DFT results

We ran r²SCAN on tetragonal intermetallic TaRh₅Zn₄ in P4/mmm and found that its C11 is 244 GPa, its C12 is 166 GPa, its C13 is 162 GPa, its C33 is 284 GPa, its C44 is 91.9 GPa and its C66 is 116 GPa. When CaC2S2O6F6 in R-3 is calculated with r²SCAN+rVV10, the C11 is 12.5 GPa, the C12 is 1.9 GPa, the C13 is 8.7 GPa, the C33 is 31.0 GPa, the C44 is 8.3 GPa and the C14 is 0.8 GPa. When monoclinic Er₅S₇ (erbium sulfide) in C2/m is calculated with r²SCAN, the C46 is -0.6 GPa. When TmAsSe in Pnma is calculated with r²SCAN, the C11 is 150 GPa, the C12 is 42.2 GPa, the C13 is 42.7 GPa, the C22 is 167 GPa, the C23 is 57.3 GPa and the C33 is 157 GPa. When orthorhombic La₃NSe₃ in Pnma is calculated with r²SCAN+rVV10, the C44 is 37.3 GPa, the C55 is 28.0 GPa and the C66 is 25.4 GPa. When trigonal La₆Cu₆O₁₇ (lanthanum copper oxide) in P312 is calculated with r²SCAN, the C11 is 195 GPa, the C12 is 105 GPa, the C13 is 92.3 GPa, the C33 is 195 GPa, the C44 is 58.2 GPa and the C15 is -9.7 GPa. When tetragonal Pd₇InSi₂ (palladium indium silicide) in I4/mmm is calculated with r²SCAN, the C11 is 232 GPa, the C12 is 163 GPa, the C13 is 121 GPa, the C33 is 251 GPa, the C44 is 44.9 GPa and the C66 is 99.2 GPa. When tetragonal intermetallic Ba₂Pt₄Zn₃Sn in P4̄m2 is calculated with r²SCAN (remark: elastically unstable), the C11 is 114 GPa, the C12 is 46.7 GPa, the C13 is 84.0 GPa, the C33 is 128 GPa, the C44 is 31.1 GPa and the C66 is -4.7 GPa.